Simulation summary

compound & symmetry & system & functional & remark & result \\
\hline
tetragonal TaMo$_8$ & I4/mmm & (110) slab, film thickness 20.0 Å & HISS & - & computed VBM–CBM gap 0.0 eV \\
monoclinic Sc$_2$Te$_5$S & Cm & - & r²SCAN+D3(BJ) & doubtful: the cell and its end members may not have kept one structure & energy relative to the composition-weighted average of ScTe$_3$ and ScS$_3$ in their Cmcm forms 31.94 meV/atom \\
monoclinic MnCo$_3$Ni$_6$ & P2$_1$/m & - & r²SCAN & - & volume 11 A^3/atom \\
orthorhombic Ca$_2$SnO$_4$ & Pbam & Sn-site Ga ($\mathrm{Ga_{Sn}}$), site fraction 1/8 & r²SCAN & - & unit cell dimension a 5.750 angstrom; unit cell dimension b 9.644 angstrom; cell length c 3.262 angstrom; average distance from the impurity site to the 6 nearest atoms 2.061 angstrom; ΔV$_{atom}$/V$_{atom}$ -0.762 % \\
matlockite-type BaFCl & - & (100) slab, film thickness 6.5 Å & r²SCAN & - & surface formation energy 0.5 J m-2 \\
orthorhombic K$_2$AuAgO$_4$ & Amm2 & (010) slab, film thickness 4.3 Å & HSE & - & mean NN distance 2.120 angstrom; extent of the slab's atomic coordinates along the surface normal 2.479 angstrom; smallest interatomic separation 1.971 angstrom \\
ZrV2SnSe8 & C2 & sheet, 1 layer & rVV10 & - & net spin moment 0.2 μB/atom \\
tetragonal Co$_5$Se$_8$ & I$\bar{4}$m2 & neutral interstitial H atom ($\mathrm{H_{i}}$), cell size N$_{atoms}$ = 26 & DFT-LDA & - & near-Fermi-level density of states (DOS, window half-width ≈ 0.4 eV) 0.628 states/eV per atom \\
NaCl-type CeO & - & (001) slab, film thickness 9.8 Å & MACE-MPA-0 (machine-learned potential) & - & surface formation energy 0.9 J m-2 \\
ordered In$_{0.25}$Al$_{0.25}$Ga$_{0.5}$P$_{0.75}$As$_{0.25}$ & #6 & - & GGA-PBEsol & - & hole conductivity effective mass (directional harmonic mean) 0.218 m0; polycrystalline shear modulus in the Voigt-Reuss-Hill approximation 41.73 GPa; E$_{Hill}$ 105.8 GPa; energy relative to the composition-weighted average of InGa$_3$P$_3$As and InAl$_3$P$_3$As in their Pm forms -0.582 meV/atom; VRH Poisson's ratio 0.268; calculated Vickers hardness (empirical relation) 6.301 GPa \\
monoclinic KSnH & P2$_1$/m & (010) slab, film thickness 11.4 Å & HSE & - & surface formation energy 0.4 J m-2 \\
BaSrPt & P3m1 & - & HSE03 & - & computed VBM–CBM gap 0.0 eV \\
monoclinic SnGe$_5$Te$_6$ & Pm & neutral Ge vacancy ($\mathrm{V_{Ge}}$) (site 1 of 3), cell size N$_{atoms}$ = 24 & r²SCAN & - & average outward breathing displacement of the defect's nearest neighbours 0.055 angstrom; displacement d$_{max}$ of the most displaced host atom 0.212 angstrom \\
CaAu$_3$Zn$_3$ & - & (0001)-oriented film, thickness t ≈ 10 Å (ordered-cell indices) & HSE03 & - & near-Fermi-level density of states (DOS, window half-width ≈ 0.2 eV) 0.298 states/eV per atom \\
orthorhombic Sc$_2$PtPdGa$_4$ & Amm2 & (010) slab, film thickness 6.3 Å & GGA-PBEsol & - & computed VBM–CBM gap 0.0 eV \\
monoclinic In$_3$Ga$_4$P$_5$As$_2$ & Cm & neutral Ga antisite on the As site ($\mathrm{Ga_{As}}$) (next to 4 Ga), cell size N$_{atoms}$ = 42 & MS1 & doubtful: the moment doesn't fit the electron count, so bands are partly filled on this k-mesh & total magnetic moment per cell 1.109 μB; max. atomic spin moment m$_s$ 0.130 μB \\
hexagonal MgZnSSe & P6$_3$mc & - & DD-RSH-CAM & - & computed largest gap near E$_F$ 3.728 eV; computed highest occupied to lowest unoccupied eigenvalue gap 3.728 eV \\
cubic TaMn$_4$Rh & F$\bar{4}$3m & Mn-site Cr ($\mathrm{Cr_{Mn}}$), site fraction 1/16 & HSE & - & substitutional energy -1.0 eV \\
cubic Fe$_3$Ge & Pm$\bar{3}$m & - & BLYP & doubtful & DOS spin polarization near E$_F$ -51.68 % \\
tetragonal LaCoPO & P4/nmm & (100) slab, film thickness 9.7 Å & DFT-LDA & - & net spin moment 0.0 μB/atom \\
Cu2Ag3 & C2/m & - & GGA-PBEsol & doubtful: the k-mesh, or the interpolation on it, may be too coarse & near-Fermi-level density of states (DOS, window half-width ≈ 0.4 eV) 0.278 states/eV per atom \\
monoclinic Bi$_3$SbO$_2$S$_4$ & Cm & - & r²SCAN & - & mean separation ⟨d⟩ between bismuth and its 3 closest neighbors 2.367 angstrom; mean separation ⟨d⟩ between antimony and its 3 closest neighbors 2.611 angstrom \\
Ga4Al2P3As3 & Pm & neutral Ga-on-Al antisite (site 2 of 2), 24-atom cell, from the pure elements & DFT-LDA & doubtful: it includes the strain energy of another functional's geometry & E$_{form}$ 0.4 eV \\
tetragonal Au$_6$Ag & P4/mmm & Au-site Ni ($\mathrm{Ni_{Au}}$) (12-fold site), site fraction 1/24 & r²SCAN & - & unit cell dimension a 4.015 angstrom; cell length c 8.059 angstrom; average distance from the impurity site to the 12 nearest atoms 2.831 angstrom; ΔV$_{atom}$/V$_{atom}$ -1.323 % \\